According to PBEsol, a Mg$_{2}$GaAl$_{2}$(001) slab (space group #10) (d$_{slab}$ = 20.7 Å) has a mean NN distance of 2.796 angstrom, a slab thickness between the outermost nuclei of 19.23 angstrom and a min. internuclear distance of 2.677 angstrom. According to r2SCAN, a ScHfCu(110) slab (space group #107) (d$_{slab}$ = 4.4 Å) has a mean NN distance of 2.566 angstrom, a slab thickness between the outermost nuclei of 2.156 angstrom and a min. internuclear distance of 2.532 angstrom. At the PET-OMat-S (machine-learned potential) level, Rb2LiCoCl6 (space group P-3m1) shows an E$_{f}$ of -1.6 eV/atom. At the OFR2 level, B substituting for Te (3-fold site) in In3Te4 (space group R-3m) (1 in 16) (remark: doubtful: it includes the strain energy of another functional's geometry) shows a substitution energy E$_{sub}$ of 3.3 eV.